DFT results

Task: estimate the DFT-r2SCAN result for LiPTeO₅ [P1̄, no. 2].
Answer: m_h* (11° from b) 1.1 mₑ, hole effective mass at 12° from the c axis 1.7 mₑ and hole effective mass at 13° from the normal to the bc plane 8.2 mₑ

Task: estimate the DFT-r2SCAN result for CmTiO₃Cl [C2/m, no. 12].
Answer: minimum Ti–O interatomic distance 1.85 Å, d_NN(Cm–O) 2.23 Å and d_NN(Cm–Cl) 2.96 Å